Simulation summary

PBE gives a two-dimensional (2D) nanosheet of ordered WS0.5Se1.5 (remark: doubtful) an electron affinity χ of 3.25 eV.
PBE0@PBE gives a two-dimensional (2D) nanosheet of PtSnSe4 an electron affinity χ of 4.24 eV.
PBEsol predicts that a sheet of MoTe4Br (-1% uniaxial strain in its plane, at right angles to a shortest lattice vector) has an electron affinity χ of 4.13 eV.
r²SCAN+D3(BJ) gives a sheet of Sb2Te3 an electron affinity χ of 4.15 eV.
HSE06 gives a two-dimensional (2D) nanosheet of Sn2PbBaF8 (under an in-plane biaxial strain of +3%) an electron affinity χ of 1.37 eV.
LDA predicts that a two-dimensional (2D) nanosheet of BiSbTe3 has an electron affinity χ of 4.54 eV.
WC gives a two-dimensional (2D) nanosheet of GeBiSbTe4 (under an in-plane biaxial strain of +2%) (remark: doubtful) an electron affinity χ of 4.59 eV.
r2SCAN predicts that a sheet of Pt4Tl2Bi3Br3 (on the lattice of Pt4Tl2Bi3I3) (remark: doubtful) has an electron affinity χ of 3.78 eV.
RPBE gives a two-dimensional (2D) nanosheet of GaS (gallium(II) sulfide) an electron affinity χ of 3.57 eV.
HSE06@PBE predicts that a two-dimensional (2D) nanosheet of ordered HfS1.5Se0.5 (uniaxially strained in-plane by +3%, normal to a shortest lattice vector, remaining dimensions unchanged) has an electron affinity χ of 4.64 eV.
PBEsol predicts that a sheet of Tl2O has an electron affinity χ of 4.12 eV.
PBE predicts that a two-dimensional (2D) nanosheet of PbPS3 has an electron affinity χ of 4.06 eV.